NbCl5 + HBr → NbBrCl4 + HCl protolysis transition state in the gas phase, via the spin-singlet route / ωB97X-D3(BJ) / distance between the H and Cl atoms of the bond being made 1.59 Å / MBO of the forming H–Cl bond 0.40
amorphous Ga-Zn oxide (Ga:Zn = 1:1), O atom (of those within 4 Å) whose 1s level changes most at interstitial H (charge -1) / HSE06 ΔSCF on r²SCAN geometries (remark: not checked against measurements; a learned potential made the glass; without the cell's charged background, about 0.2 eV higher per unit of positive charge; some sites aren't minima in HSE06; some sites include a lasting rearrangement of the glass; most sites probably have a lower form) / mean core-level binding-energy shift ΔE_B of O 1s (6 sites bonded to 1 Ga and 3 Zn, zero at the O average of the defect-free film) -0.26 eV
TiAl (P4/mmm), free-standing 1.16 nm thick (111) film, indices of the four-atom cell, 5 atomic layers / PBEsol on rescaled r²SCAN geometries / maximum atomic magnetic moment 0.64 μ_B / lowest signed atom-resolved magnetic moment (positive along the largest moment) -0.04 μ_B / sum of local magnetic moments per 10-atom cell 1.50 μ_B
amorphous 1:4:1 indium-gallium-zinc oxide, O atom (bonded to 1 Ga and 2 Zn; to 2 Ga and 2 Zn without the defect; 3.06 Å from the defect) at an O vacancy (charge +2; the missing O was bonded to 1 In, 2 Ga and 1 Zn; nearest metals In at 2.4 Å, Ga at 2.5 Å, Zn at 2.7 Å, Ga at 2.8 Å and Zn at 3.2 Å) / DFT (r2SCAN) (remark: such values missed their lab check; a learned potential made the glass; includes a lasting rearrangement of the glass) / NQCC C_Q for ¹⁷O 3.58 MHz / electric-field-gradient (EFG) asymmetry η 0.48